According to HSE, ScTaP2 [P4/mmm] has a volume per atom of 16.8 Å³/atom.
According to MACE-MPA-0 (machine-learned potential), ZnLaYAl [F-43m] has a volume per atom of 25.2 Å³/atom.
At the GGA-PBEsol level, YScN2 [Cmmm] shows a bulk modulus of 187 GPa.
According to SevenNet-l3i5 (machine-learned potential), Ir3PtSn8 [Pm-3m] has a min. optical phonon freq. at Γ (imag. as negative) of 46.99 cm⁻¹.
According to vdW-DF2, Nb4Co4Ga2BiSb [I-4] has a ΔH_f of -0.20 eV/atom.
At the HSE level, CsLiMgS2 [I-4m2] shows a unit-cell parameter a of 4.193 Å, a length of lattice vector c of 14.20 Å, a crystal density of 3.036 g cm⁻³, a nearest-neighbor distance averaged over all atoms of 2.714 Å and an average distance from Mg to its 4 nearest neighbors of 2.460 Å.
According to PET-OMat-S (machine-learned potential), Zr2Mo2C3 [R-3m] has a bulk modulus of 226 GPa.
According to r²SCAN, AlB4P4Sb [I-4] has a bulk modulus of 134 GPa.
According to WC, TiSi3C4 [P-4m2] (pressurized to 4 GPa) has a volume per atom of 10.9 Å³/atom.
At the HSEsol level, PtCoSi [F-43m] shows an electronic DOS in a window of about ±0.2 eV centered on the Fermi energy of 0.294 states/eV per atom and an average v_F of 9.615 10⁵ m/s.
At the HSE level, W2IrRh [Pmm2] shows a calculated energy band gap of 0.00 eV.
According to GGA-PBEsol, Pt4Pd6LiZn [I4/mmm] (remark: without LO-TO splitting) has a highest Γ-point phonon frequency of 417 cm⁻¹.
According to r²SCAN, Ni6SnPb [Cmmm] has a volume per atom of 12.9 Å³/atom.
At the HSE level, Ti3W2V [P4/mmm] (remark: not the ground state; doubtful: it relaxed to a cell whose proportions differ from the given one's by over 8%) shows a bulk modulus of 182 GPa.
At the GGA-PBEsol level, Ti2NbAu [P4/mmm] (remark: without LO-TO splitting) shows a highest Γ-point phonon frequency of 264 cm⁻¹.
At the PET-MAD-S 1.6 (machine-learned potential) level, Na2CuSnCl6 [R3] shows a volume per atom of 23.9 Å³/atom.